Crystal & Symmetry & Case & Functional & Remark & Result \\
\hline
clean (100) surface of silicon with p(2×2) ordering of buckled dimers & - & C atom (in C2H6Ga; bonded to 3 H and Ga; one of 2 alike) of reacted GaMe3 (split into C2H6Ga (on Si) and CH3 (on Si)), θ = 0.85 nm⁻² & r2SCAN ΔSCF on r2SCAN+rVV10 geometries & not checked against measurements; other products may be lower & C 1s core-level shift relative to C bonded to 3 H and Ga in gas-phase GaMe3 -0.71 eV; initial-state part of the C 1s shift (relative to C bonded to 3 H and Ga in gaseous GaMe3) 0.97 eV; final-state (screening) part of the C 1s shift (relative to C bonded to 3 H and Ga in gaseous GaMe3) -1.68 eV \\
P21/c HfO$_{2}$ with 6.25% of the cations replaced by Y and 6.25% by Ta & - & -2% biaxial strain relative to the polar phase's (001) plane, lowest-energy orientation for this phase, one Hf$_{28}$Y$_{2}$Ta$_{2}$O$_{64}$ SQS cell & r2SCAN+rVV10 & not checked against measurements & shortest pseudocubic lattice parameter 4.929 angstrom; second-longest pseudocubic lattice parameter 5.134 angstrom; longest edge of the pseudocubic cell 5.339 angstrom \\
SiCl$_{4}$ adsorbed on the hydroxylated (10$\bar{1}$0) surface of wurtzite ZnO carrying 3.0 terminal OH, 3.0 bridging OH and 3.0 H$_{2}$O per nm² & - & molecular adsorption, coverage 0.75 nm⁻² & ωB97M-V//r2SCAN+rVV10 & not checked against measurements; partly dissociated, with a bond stretched by over 18%; at best metastable, as a reacted form is lower in r2SCAN+rVV10; a bond of the surface opens & adsorption energy (negative if bound) -0.94 eV \\
a-HfO$_{2}$ with W(110) top and bottom electrodes & - & O atom (bonded to 2 Hf at 2.15 to 2.26 Å and 3 W at 2.20 to 2.58 Å; 1.6 Å into the amorphous HfO2 from the electrode's outer plane) in a stack & r2SCAN ΔSCF & atoms' shifts narrowly missed their lab check; one small model of the interface; the stack has a lower, rebuilt form; the shift's zero is unsure by a few tenths of an eV & O 1s binding energy shift relative to the average in amorphous HfO$_{2}$ at 3 to 5.5 Å from the metal 0.54 eV \\
the aqueous cleavage of the Si-O bond of Si(OH)3-OAl(OH)2(H2O) (a cluster model of a silicate of Al) by water (helped by H3PO4) & - & 3 further explicit waters, etchant at 1 mol/L, associative path & ωB97M-V/C-PCM//B3LYP-D4 & this method missed its lab check; includes the metal's uptake of water; the metal may hold too few waters; forms with a further bridge, which can be much lower, were left out & G$_{rel}$ of the 4th TS (Si–O bond-breaking step, 25 °C, separated reactants as reference) 67.1 kJ mol⁻¹; Gibbs free energy change from the separated reactants to the product complex at 25 °C 37.7 kJ mol⁻¹ \\
gaseous Zr(MeCp) & - & name: (methylcyclopentadienyl)zirconium & CCSD(T)//ωB97X-D3(BJ) & not checked against measurements; a ground state's spin is unsure & vertical ionization potential 5.33 eV; adiabatic ionisation potential (AIP) 5.33 eV; EA_vert 0.84 eV; electron affinity (adiabatic) 0.89 eV \\
[HfF(OH)$_{2}$(H$_{2}$O)$_{4}$]⁺ cation in water & - & pentagonal bipyramidal, S = 0 & B3LYP-D4/C-PCM with no outer waters & - & d(Hf–F) 2.002 angstrom; Hf–OH bond length 2.008 angstrom; shortest bond distance between hafnium and an aqua ligand 2.282 angstrom; longest Hf–O(H2O) bond 2.341 angstrom \\
beta-Ga2O3 & C2/m & interstitial H, in its lowest form at each charge & hybrid DFT (HSE06) & not checked against measurements & trace of the relaxation volume tensor for q = +1, E$_{F}$ at the VBM 2.9 Å^3; relaxation volume of the defect with charge +1, electron chemical potential at the CBM 10.3 Å^3; ∂E^f/∂ε$_{biax}$, (001) plane, tensile ε > 0, q = +1, E$_{F}$ = VBM -39 meV/%; formation energy strain slope, uniaxial tension ∥ [100], q = +1, E$_{F}$ − E$_{VBM}$ = 0 -18 meV/% \\